According to PBE0-D3(BJ)//ωB97X-D3(BJ), the gas-phase dissociative electron attachment e⁻ + SiHEt → SiEt + H⁻ (remark: not checked against measurements) has a 0 K thermochemical limit for the reaction of 2.50 eV.
At the ωB97M-V//ωB97X-D3(BJ) level, the formation of the ZrO⁺/O⁻ ion pair in electron collisions with free ZrO2 molecules (remark: not checked against measurements) shows a 0 K thermochemical limit for the reaction of 11.60 eV.
According to r²SCAN-D4//ωB97X-D3(BJ), neutral pyridine loss from gaseous GaF3(py) upon electron attachment to give GaF3⁻ (py: pyridine) (remark: not checked against measurements) has a 0 K thermochemical limit for the reaction of -0.17 eV.
According to ωB97M-V//ωB97X-D3(BJ), the gas-phase dissociative electron attachment e⁻ + In(OMe) → In⁻ + OCH3 (remark: not checked against measurements; an atom's spin-orbit lowering may be too small) has a 0 K thermochemical limit for the reaction of 3.11 eV.
At the ωB97M-V//ωB97X-D3(BJ) level, the gas-phase dissociative electron attachment e⁻ + CrO2(NH2)2 → CrO(NH2)2⁻ + O (remark: not checked against measurements; unsure, as CCSD(T) disagrees; the double hybrid and the other functionals disagree; a structure keeps a stray imaginary mode) shows a 0 K thermochemical limit for the reaction of 2.86 eV.
At the r²SCAN-D4//ωB97X-D3(BJ) level, the gas-phase dissociative ionization e⁻ + SiMe(NH2)2 → Si(NH2)2⁺ + CH3 + 2 e⁻ (remark: not checked against measurements) shows a 0 K thermochemical limit for the reaction of 9.68 eV.
According to r²SCAN-D4//ωB97X-D3(BJ), the gas-phase dissociative electron attachment e⁻ + AlMe3(py) → AlMe2(py)⁻ + CH3 (py: pyridine) (remark: not checked against measurements; a ground state's spin is unsure) has a 0 K thermochemical limit for the reaction of 2.35 eV.
According to CCSD(T)//ωB97X-D3(BJ), O atom elimination from PO2 upon gas-phase electron capture to leave the PO⁻ anion (remark: not checked against measurements) has a 0 K thermochemical limit for the reaction of 4.04 eV.